{"compound": "wurtzite GaN with silicon substituted on 12.5% of cation sites and a compensating cation-vacancy concentration of 4.17% of cation sites", "system": "unstressed, one Ga₄₀Si₆N₄₈ SQS, uniform polarity inversion across the flat-layer hexagonal state", "method": "r2SCAN meta-GGA", "remark": "not checked against measurements", "switching barrier [meV per formula unit]": 439.0, "energy of the reversed state relative to the start, with the dopants left in place [meV per formula unit]": 8.8, "spontaneous polarization (half the charge switched along c) [μC/cm²]": 136.3}
{"compound": "antipolar orthorhombic Pbca Hf₀.₂₅Zr₀.₇₅O₂", "system": "zero pressure, one Zr₂₄Hf₈O₆₄ SQS", "method": "HSE06 on r2SCAN+rVV10 geometries", "calculated band gap [eV]": 5.55}
{"compound": "bare (0001) surface of α-Al₂O₃", "system": "surface O atom (bonded to 5 Al; 2.2 Å below the adsorbate-free surface's top heavy atom; one of 2 alike) beside reacted ZrCp(NMe2)3 (split into C6H18N3Zr (on Al and O) and C5H5 (on Al)), surface coverage 0.73 nm⁻²", "method": "PBEsol ΔSCF on r2SCAN+rVV10 geometries", "remark": "its lab check passed, but had no case like this; other products may be lower", "core-level O 1s binding energy (from the vacuum level of the adsorbate-free surface, calibrated to one measured line) [eV]": 535.74, "core-level O 1s binding-energy shift (relative to the substrate's own line) [eV]": 0.27}
{"compound": "single Cu atom adsorbed on a pseudomorphic Rh bilayer on Ir(111)", "method": "transition-state theory on r2SCAN+rVV10 with PBEsol's prefactor", "remark": "not checked against measurements; the program warned about an electronic state; the slab's magnetism may be an artefact; the added element's arrangement is assumed", "rate per path of hopping in the easiest direction (25 °C) [s⁻¹]": 1.5e+10, "rate per path of hopping in the easiest direction (100 °C) [s⁻¹]": 4.1e+10}
{"compound": "Nb5Pt3O", "space_group": "P63/mcm", "system": "r2SCAN structure", "method": "r2SCAN + Boltzmann transport with a constant relaxation time", "remark": "this method missed its lab check on Hall coefficients for a constant mean free path; the mean Hall coefficient's sign depends on the scattering that is assumed; may not be converged; so anisotropic that a polycrystal's value can lie far from the mean", "ordinary weak-field Hall coefficient at 295 K (negative if electron-like) (field along a) [×10⁻¹⁰ m³/C]": -0.674, "ordinary weak-field Hall coefficient at 295 K (negative if electron-like) (field along c) [×10⁻¹⁰ m³/C]": -0.821, "ordinary weak-field Hall coefficient at 295 K (negative if electron-like) (averaged over directions) [×10⁻¹⁰ m³/C]": -0.723}
{"compound": "amorphous 3:1:1 indium-gallium-zinc oxide", "system": "O atom (bonded to 2 In, 1 Ga and 1 Zn at 1.87 to 2.35 Å), sample 2, generated by quenching, no defect introduced", "method": "LAK on r2SCAN geometries", "remark": "such values missed their lab check; a learned potential made the glass", "quadrupole coupling C_Q of ¹⁷O [MHz]": 2.55}
{"compound": "YAG (yttrium aluminum garnet)", "system": "arsenic incorporated on the oxygen sublattice", "method": "DD-RSH-CAM", "distance from the As atom to its nearest neighbour, O (charge +5) [Å]": 1.77, "displacement of the As atom from the lattice site (charge +5) [Å]": 1.30, "distance from the As atom to its nearest neighbour, O (charge +3) [Å]": 1.85, "displacement of the As atom from the lattice site (charge +3) [Å]": 1.41, "distance from the As atom to its nearest neighbour, O (charge +1) [Å]": 1.90, "displacement of the As atom from the lattice site (charge +1) [Å]": 0.68}
{"compound": "decomposition SiCl₃N(CH₃)₂* → SiCl₂N(CH₃)₂* + Cl* over MnP-structured RhSi (011), Si termination, axes b < a < c", "method": "r2SCAN+rVV10//rev-vdW-DF2", "remark": "the same calculation in rev-vdW-DF2 missed its lab check", "activation barrier from the adsorbed reactant [eV]": 0.49, "energy of the transition state relative to the gas-phase reactant [eV]": -0.69}
{"compound": "SiI₂OCH(CH₂N(CH₃)₂)(CH₃)* → SiI₂* + dmap* on the Ni/Si-terminated NiSi(111) surface", "system": "dmap: 1-dimethylamino-2-propoxide", "method": "optB88-vdW//rev-vdW-DF2", "remark": "the same calculation in rev-vdW-DF2 missed its lab check", "activation barrier from the adsorbed reactant [eV]": 0.57}
{"compound": "alpha-quartz silicon dioxide", "space_group": "P3₂21, no. 154", "system": "hafnium incorporated on the silicon sublattice adjacent to an oxygen monovacancy, charge +1, spin 1/2, about C1 symmetry, nucleus: Hf with 3 O at 1.88 Å, part of the defect, 3.02 Å from the atom with the most spin", "method": "r2SCAN on HSE06 geometries", "remark": "this charge is never the stable one", "net spin on the atom (in its Voronoi cell) [electrons]": 0.284}
{"compound": "TiBr₃(a) → TiBr₂(a) + Br(a) on the Si-terminated (111) face of TiSi₂, Strukturbericht C54", "method": "harmonic transition-state theory on optB88-vdW//rev-vdW-DF2", "remark": "the same calculation in rev-vdW-DF2 missed its lab check on barriers", "log10 of the forward rate constant in s⁻¹ (200 °C)": 11.4, "log10 of the forward rate constant in s⁻¹ (300 °C)": 11.5, "log10 of the forward rate constant in s⁻¹ (400 °C)": 11.6, "log10 of the backward rate constant in s⁻¹ (300 °C, per site at unit coverages)": 11.0}
{"compound": "perovskite BaZrO3 with 6 Ca for Ba in 8 formula units", "system": "one quasi-random cell, stress-free, space group P42mc, pseudocubic axes a ≤ b ≤ c, single domain at 0 K and fixed strain", "method": "DFT (PBEsol)", "remark": "the same calculation in r2SCAN+rVV10 missed its lab check; the perovskite cell's tilts and polarity may come from its cation order; a very soft mode makes the permittivity uncertain along one axis; the cell is polar, so this may be a frozen ferroelectric's response", "mean static permittivity": 71.1, "static permittivity along a": 38.2, "static permittivity along b": 87.5, "static permittivity along c": 87.5}
{"compound": "reaction MoH2Cp2* → MoHCp2* + H* on Mo(110) precovered with 11.4 H per nm²", "system": "cell cross-section 1.75 nm^2", "method": "harmonic transition-state theory on RPBE//rev-vdW-DF2", "remark": "may be too fast, as any rise to the separated fragments isn't counted", "log10 of the reaction probability per collision from the gas (300 °C, if the layer doesn't block it)": 0.0}
{"compound": "amorphous InGaZnO₄ with one O atom replaced by F", "system": "in place of an O atom that had two Ga neighbors at 1.89 and 1.89 Å and one In neighbor at 2.20 Å", "method": "HSE06 hybrid DFT", "remark": "a learned potential made the glass; not checked against measurements; one site in one model", "transition level below conduction band (+1/-1) [eV]": -0.68}
{"compound": "MoO₂Cl₂ adsorbed on the clean m-HfO₂(-111) surface", "system": "intact molecule, surface coverage 0.76 nm^-2", "method": "r2SCAN+rVV10", "shortest bond from adsorbate Cl to surface Hf [Å]": 2.58, "shortest bond from adsorbate Mo to surface O [Å]": 1.86, "shortest bond from adsorbate O to surface Hf [Å]": 2.13, "largest change in Mo-Cl bond length on adsorption [Å]": 0.279, "largest change in Mo-O bond length on adsorption [Å]": 0.094}
{"compound": "C54 TiSi2(001) / 4 atomic planes of hcp Ti(0001) / C54 TiSi2(001) junction", "system": "layer sequence from the bottom, lattice-matched with 7:19:7 surface cells, maximum strain of 1.2%, close-packed rows rotated 11° and 11°, each relative to the crystal below, lattice parameters a < b < c", "method": "r2SCAN + Landauer transport", "remark": "this method missed its lab check on sharp joins of pure metals; an idealized interface; a lower structure may exist", "specific resistance of one spin channel alone (spin up) [fΩ m²]": 8.49, "specific resistance of one spin channel alone (spin down) [fΩ m²]": 8.50}